Computed values

Q: What does r2SCAN give for the (110) surface of AgZnAuI4 [I-4]?
A: The surface energy is 0.05 J/m².

Task: estimate the r2SCAN result for chromium dioxide [I4/m].
Answer: least plasma energy over polarisations 1.11 eV, ratio of the second-greatest to the greatest of the three principal plasma energies 0.73, share of sunlight that a flat surface absorbs 72 %, transmittance of daylight through a film 10 nm thick 89 %, plasmonic quality −ε1/ε2 at 633 nm 0.00 and reflectance at 633 nm 6 %

Q: What does AMSET without the carriers' screening of phonons (r²SCAN's bands fitted to HSE06's, with spin-orbit coupling) give for tungsten ditelluride [P63/mmc] (temperature: 600, bands: hse06, carriers: holes, doping: 19)?
A: The Seebeck coefficient with 10¹⁹ holes per cm³ at 600 K by AMSET is 433 μV/K, the peak power factor with holes at 600 K by AMSET is 52.6 μW/(cm K²), the peak power factor with holes at 600 K by AMSET along the best axis is 69.2 μW/(cm K²), the ratio of the best axis's peak power factor with holes at 600 K by AMSET to the worst axis's at that doping is 3.5 and the peak figure of merit with holes at 600 K for an assumed lattice is 1.68.

Task: estimate the AMSET without the carriers' screening of phonons (r²SCAN's bands fitted to HSE06's, with spin-orbit coupling) result for TaCu3Po4 [P-43m] (temperature: 600, bands: hse06, carriers: electrons, doping: 19).
Answer: Seebeck coefficient with 10¹⁹ electrons per cm³ at 600 K by AMSET -518 μV/K, peak power factor with electrons at 600 K by AMSET 51.3 μW/(cm K²), peak power factor with electrons at 600 K by AMSET along the best axis 51.3 μW/(cm K²), ratio of the best axis's peak power factor with electrons at 600 K by AMSET to the worst axis's at that doping 1.0 and peak figure of merit with electrons at 600 K for an assumed lattice 1.66

Q: What does r2SCAN give for CuHg2GaSe4 [I-42m] (temperature: 300) (remark: without scattering by electrons)?
A: The lattice thermal conductivity in its best direction at 300 K by the Boltzmann equation in r2SCAN is 1.28 W/(m K), the mean lattice thermal conductivity with one isotope of each element at 300 K by the Boltzmann equation in r2SCAN is 1.10 W/(m K), the lattice thermal conductivity along a at 300 K by the Boltzmann equation in r2SCAN is 1.28 W/(m K), the lattice thermal conductivity along b at 300 K by the Boltzmann equation in r2SCAN is 1.28 W/(m K) and the lattice thermal conductivity along c at 300 K by the Boltzmann equation in r2SCAN is 0.72 W/(m K).

Task: estimate the BSE on r²SCAN result for NdNOF4 [P21/m].
Answer: linear dichroism of the N K edge 25.94 Mb and depth of the N K edge's first peak under the conduction band by the Bethe-Salpeter equation 6.9 eV

Task: estimate the r²SCANh result for Nb8SiO22 [C2].
Answer: magnetic moment 0.00 μB per atom

Q: What does r²SCAN, from the optical spectrum give for CaAlSi [Pnma]?
A: The plasma energy of the free electrons is 3.74 eV.

Task: estimate the the Wannier-Mott model (on r²SCAN's masses and permittivity) result for Li3AgPb2Te4 [P3m1].
Answer: binding energy of the exciton by the Wannier-Mott model 0.029 eV and radius of the exciton by the Wannier-Mott model 24.0 Å

Q: What does r²SCAN+rVV10 give for Ga3AsSe3 [R3m]?
A: The density is 5.23 g/cm³, the energy above competing phases is 24 meV/atom and the cohesive energy is 3.49 eV/atom.

Q: What does r2SCAN give for Ni5O4S(0001) surface [P63/mmc]?
A: The ionization energy is 6.18 eV.

Q: What does r2SCAN give for Ag2ZnPtO4 [P2/m] (temperature: 300, grain: 50)?
A: The lattice thermal conductivity in its best direction at 300 K by the Boltzmann equation in r2SCAN is 16.63 W/(m K), the mean lattice thermal conductivity with one isotope of each element at 300 K by the Boltzmann equation in r2SCAN is 13.09 W/(m K), the share of the heat-carrying phonons' scattering that is by four-phonon collisions at 300 K by the Boltzmann equation in r2SCAN is 20.7 %, the free path beyond which half of the heat is carried at 300 K by the Boltzmann equation in r2SCAN is 58.4 nm, the lattice thermal conductivity along a at 300 K by the Boltzmann equation in r2SCAN is 6.86 W/(m K) and the lattice thermal conductivity along b at 300 K by the Boltzmann equation in r2SCAN is 15.24 W/(m K).

Q: What does r2SCAN give for TaMn2 Laves phase?
A: The density is 11.30 g/cm³, the energy above competing phases is -8 meV/atom, the cohesive energy is 4.90 eV/atom and the states at Fermi level is 0.78 per eV per atom.

Q: What does r²SCAN+rVV10 give for Cd2AsI [P-4m2]?
A: The volume is 33.0 Å³ per atom.

Task: estimate the r2SCAN result for CaNiC(104) surface [P42/mmc].
Answer: surface energy 1.39 J/m²

Q: What does PBEsol give for TiMnCo4Zn2 [P4/mmm]?
A: The shear modulus is 89 GPa and the Young's modulus is 234 GPa.

Task: estimate the r2SCAN result for V2MoN3(20-21) surface [P-6m2].
Answer: surface energy 2.72 J/m²

Task: estimate the HSE06 result for Al4GeSiAs4 [R3m].
Answer: formation energy -0.46 eV per atom

Task: estimate the isotropic Eliashberg theory in r²SCAN result for Mg2Cu3Ge [R-3m].
Answer: superconducting temperature by isotropic Eliashberg theory 0.0 K

Q: What does Boltzmann equation in r²SCAN+rVV10 give for chalcopyrite BeSnAs2 [I-42d] (temperature: 300)?
A: The mean lattice thermal conductivity at 300 K by the Boltzmann equation in r2SCAN is 25.09 W/(m K), the lattice thermal conductivity in its worst direction at 300 K by the Boltzmann equation in r2SCAN is 22.75 W/(m K), the ratio of the best direction's lattice thermal conductivity to the worst's at 300 K by the Boltzmann equation in r2SCAN is 1.15, the mean width of the phonons, as a share of their frequency, at 300 K by the Boltzmann equation in r2SCAN is 0.28 % and the share of the lattice thermal conductivity that is tunnelling between modes at 300 K by the Boltzmann equation in r2SCAN is 0.45 %.

Task: estimate the r2SCAN result for Li3Mn3Sn2 [Cmmm].
Answer: formation energy -0.21 eV per atom

Q: What does G0W0 with the Bethe-Salpeter equation (from r²SCAN) give for CsGaS2-mC16 [C2/c]?
A: The calculated optical gap by G0W0 and the Bethe-Salpeter equation is 4.40 eV, the energy of the lowest direct exciton by G0W0 and the Bethe-Salpeter equation is 4.46 eV and the calculated binding energy of the exciton that the optical gap counts is 0.81 eV.

Task: estimate the r²SCAN+rVV10 result for the (321) surface of AgTe3 [Im-3m].
Answer: surface energy 0.44 J/m²

Q: What does rev-vdW-DF2 give for CaYSbS [R3m]?
A: The magnetic moment is 0.00 μB per atom.